With r²SCAN, we obtain for CuGa2LiSe4 [I-4, #82] a formation energy of -0.81 eV per atom.
With PBEsol, we obtain for OsSnZr [P-62m, #189] a formation energy of -0.26 eV per atom.
Calculations on CdS2SeZn2 [Imm2, #44] with PET-OMat-S (machine-learned potential) yield a formation energy of -0.72 eV per atom.
With MS-B86bl, we obtain for BaCaAu2 [P4/mmm] a formation energy of -0.69 eV per atom.